Simulation summary

When InBO2 (R-3m) is calculated with an independent-particle absorption spectrum (r2SCAN, shifted to HSE06's gap), the Δn at 589 nm is 1.439 and the calculated absorption onset relative to the band gap is 0.00 eV.

We ran an independent-particle absorption spectrum (r2SCAN+rVV10, shifted to HSE06's gap) on tetragonal Sr2SiP4 (#122) and found that its Δn at 589 nm is 0.393, its n at 589 nm is 3.39 and its calculated absorption onset relative to the band gap is 0.13 eV.

We ran an independent-particle absorption spectrum (r2SCAN, shifted to HSE06's gap) on trigonal K2Al2Sb2O7 (#164) and found that its Δn at 589 nm is 0.074, its n at 589 nm is 1.80 and its calculated absorption onset relative to the band gap is 0.25 eV.

When Ruddlesden-Popper Sr2TiO4 is calculated with an independent-particle absorption spectrum (r2SCAN, shifted to HSE06's gap), the Δn at 589 nm is 0.032, the n at 589 nm is 2.11 and the calculated absorption onset relative to the band gap is 0.32 eV.

When Cs5Hg6Sn5F29 (P2/m) is calculated with an independent-particle absorption spectrum (r2SCAN, shifted to HSE06's gap), the Δn at 589 nm is 0.451, the n at 589 nm is 1.78 and the calculated absorption onset relative to the band gap is 0.09 eV.

When triclinic Na3Hg6Sn4F23 (#1) is calculated with an independent-particle absorption spectrum (r2SCAN, shifted to HSE06's gap), the Δn at 589 nm is 0.648, the n at 589 nm is 1.91 and the calculated absorption onset relative to the band gap is 0.14 eV.

When monoclinic GeNb2O6 (#9) is calculated with an independent-particle absorption spectrum (r2SCAN, shifted to HSE06's gap), the Δn at 589 nm is 0.215, the n at 589 nm is 2.52 and the calculated absorption onset relative to the band gap is 0.06 eV.

When InGaSe2 (R3m) is calculated with an independent-particle absorption spectrum (r2SCAN+rVV10, shifted to HSE06's gap), the Δn at 589 nm is 0.040, the n at 589 nm is 2.97 and the calculated absorption onset relative to the band gap is 0.16 eV.

When orthorhombic NaCaTaS4 (#62) is calculated with an independent-particle absorption spectrum (r2SCAN+rVV10, shifted to HSE06's gap), the Δn at 589 nm is 0.115, the n at 589 nm is 2.26 and the calculated absorption onset relative to the band gap is 0.02 eV.

We ran an independent-particle absorption spectrum (r2SCAN, shifted to HSE06's gap) on monoclinic BaGe(AsO4)2 (#12) and found that its Δn at 589 nm is 0.050, its n at 589 nm is 1.77 and its calculated absorption onset relative to the band gap is 0.28 eV.

We ran an independent-particle absorption spectrum (r2SCAN, shifted to HSE06's gap) on orthorhombic ZnTe2O5 (#60) and found that its Δn at 589 nm is 0.080, its n at 589 nm is 2.21 and its calculated absorption onset relative to the band gap is 0.48 eV.

When monoclinic Rb2W2O7 (#14) is calculated with an independent-particle absorption spectrum (r2SCAN, shifted to HSE06's gap), the Δn at 589 nm is 0.087, the n at 589 nm is 2.04 and the calculated absorption onset relative to the band gap is 0.63 eV.